Simulation summary

Na6TeO6 (P2_1/c) by r2SCAN -> volumetric mass density 3.86 g/cm3, E_hull (compound itself excluded from the hull) 14 meV/atom, E_coh 3.62 eV/atom
Ba2NdRuO6 (C2/m) by HSE06 (remark: 4f levels left out) -> calculated direct gap Eg^dir 2.45 eV, calculated energy gap including spin-orbit interaction 2.32 eV